DFT results

- monoclinic AsBrCl$_2$Zn$_3$ in Pm: PET-OMAD-S (machine-learned potential) bulk modulus 29 GPa
- rhombohedral Al$_3$RuZr$_2$ in R$\bar{3}$m: PET-OMAD-S (machine-learned potential) volume 16.7 Å³ per atom
- orthorhombic Al$_3$Ir in Cmcm: DFT-HSE06 D(E) averaged from about 0.2 eV below to about 0.2 eV above E$_F$ 0.169 states/eV per atom
- tetragonal InNbTi in I4mm, constrained to the HfNbIn lattice: rev-vdW-DF2 D(E) averaged from about 0.2 eV below to about 0.2 eV above E$_F$ 1.317 states/eV per atom, mean magnitude of the group velocity on the Fermi surface 2.235 10⁵ m/s
- Zn3Si in Cmmm: DFT (LDA) D(E) averaged from about 0.2 eV below to about 0.2 eV above E$_F$ 0.270 states/eV per atom, mean magnitude of the group velocity on the Fermi surface 13.47 10⁵ m/s
- Ga2AlTe3 in C2/m, -2.4% uniaxial strain along [010]: rVV10 (remark: without LO-TO splitting) highest phonon wavenumber at q = 0 (without LO–TO splitting) 359 cm-1
- SnSi3 in Cmcm, -2.25% biaxial strain in the (100) plane, other dimensions held: AM05 (remark: doubtful) E$_{strained}$ − E$_{unstrained}$ 11.79 meV/atom
- tetragonal NbGe$_2$ (niobium digermanide) in I4/mmm: PET-OMAD-S (machine-learned potential) (remark: without LO-TO splitting) highest phonon wavenumber at q = 0 (without LO–TO splitting) 205 cm-1
- tetragonal CdSe (cadmium selenide) in P4$_2$/mnm, shear strain of +2.4% between the [110] and [001] directions: MACE-MPA-0 (machine-learned potential) (remark: without LO-TO splitting) highest phonon wavenumber at q = 0 (without LO–TO splitting) 178 cm-1
- tetragonal CdIn$_2$N$_4$Si in I$\bar{4}$2m, at p = 10 GPa: DFT-HSE06 calculated E$_g$^dir 2.280 eV
- triclinic Br$_4$GaHg in P$\bar{1}$: optB88-vdW (remark: without LO-TO splitting) highest phonon wavenumber at q = 0 (without LO–TO splitting) 283 cm-1
- GeSi2 in Imma: Tersoff (force field) volume 20.8 Å³ per atom
- rhombohedral LaRbSSe in R3m: DFT-PBEsol elastic-constant Debye temperature T$_D$ 230.3 K
- RuCoPbO6 in P312, at 4 GPa: DFT-r2SCAN calculated VBM–CBM gap 0.00 eV
- hexagonal NaPSn in P6$_3$mc: r²SCAN+D3(BJ) volume 24.8 Å³ per atom
- bromellite (beryllium oxide): RPA@r²SCAN formation energy per atom -3.08 eV per atom [experiment: formation enthalpy = -3.166 eV/atom (hexagonal, 293 K)]
- cubic CuNNb$_3$ in Pm$\bar{3}$m: rMS-RPBEl formation energy per atom -0.32 eV per atom
- tetragonal ordered ZnS$_{0.5}$Se$_{0.5}$ in P$\bar{4}$m2, at p = 4.5 GPa: DFT-HSE06 unit-cell edge length a 3.861 Å, c-axis lattice parameter 10.89 Å, theoretical density 4.945 g/cm³, ⟨d$_{NN}$⟩ 2.352 Å, shortest S–neighbor distance in the first coordination shell 2.321 Å, distance from sulfur to the furthest atom in its first coordination sphere 2.321 Å
- monoclinic AuCuI$_4$RbTl in C2, uniaxial ε_[100] = +1%, ε$_⊥$ = 0: HSE12s (remark: without LO-TO splitting) highest phonon wavenumber at q = 0 (without LO–TO splitting) 238 cm-1
- cubic ordered Hf$_{0.5}$Zr$_{0.5}$Zn in Fm$\bar{3}$m: DFT-PBEsol (remark: doubtful) λ$_e$-ph 0.090, average distance an electron travels between collisions at 300 K 18.59 nm
- Ti3Ta2NbCu3Ru3 in Cmm2: DFT-HSE06 formation energy per atom -0.34 eV per atom
- hexagonal Mn$_5$Ni in P$\bar{6}$2m: DFT-r2SCAN D(E) averaged from about 0.2 eV below to about 0.2 eV above E$_F$ 1.244 states/eV per atom
- CaAuLiGe2 in I-4m2: DFT-PBEsol D(E) averaged from about 0.2 eV below to about 0.2 eV above E$_F$ 0.322 states/eV per atom, G$_H$ 37.93 GPa, E$_{Hill}$ 96.10 GPa, single-crystal elastic constant C11 111.5 GPa, single-crystal elastic constant C12 31.61 GPa, single-crystal elastic constant C13 51.03 GPa
- tetragonal NiTi$_2$ in I4/mmm, +2.4% (001) biaxial strain, out-of-plane dimension fixed: DFT (LDA) (remark: without LO-TO splitting) highest phonon wavenumber at q = 0 (without LO–TO splitting) 313 cm-1
- LaAu4Zn in F-43m: r²SCAN+D3(BJ) formation energy per atom -0.41 eV per atom
- trigonal Al$_2$C$_2$Ca in P$\bar{3}$m1: PET-MAD-S 1.6 (machine-learned potential) (remark: without LO-TO splitting) highest phonon wavenumber at q = 0 (without LO–TO splitting) 588 cm-1
- monoclinic Cd$_3$S$_3$TeZn in Pm, +0.5% biaxial strain parallel to (010): DFT-HSE06 lowest zone-center optical phonon frequency (negative if imaginary) 45.09 cm-1
- tetragonal Cd$_2$Ru in P4/mmm, constrained to the RuIn$_2$ lattice: DFT-HSE06 (remark: doubtful: the cells may be in different spin or electronic states, so their differences needn't come from the stated change) D(E) averaged from about 0.2 eV below to about 0.2 eV above E$_F$ 0.558 states/eV per atom, mean magnitude of the group velocity on the Fermi surface 3.607 10⁵ m/s
- InGa4N5 in Imm2: DFT-r2SCAN electron band mass 0.14 m0
- hexagonal Br$_2$FLa in P6$_3$/mmc, uniaxial ε_[11$\bar{2}$0] = +1.5%, ε$_⊥$ = 0: PBEsol+D3(BJ) (remark: doubtful: it relaxed to a cell whose proportions differ from the given one's by over 8%) E$_{strained}$ − E$_{unstrained}$ 1.796 meV/atom, tension-positive uniaxial stress 1.490 GPa
- velikite (Cu$_2$HgS$_4$Sn): DFT-r2SCAN lowest zone-center optical phonon frequency (negative if imaginary) 44.51 cm-1
- MgGa5O8 in F-43m: BLYP calculated VBM–CBM gap 0.00 eV